Calculated properties

gaseous Si(CH2Ph)F3⁻, doublet, anion of: (benzyl)trifluorosilane by ωB97X-D3(BJ) (remark: the ion is at best metastable) => θ_max(F–Si–F) 104 degrees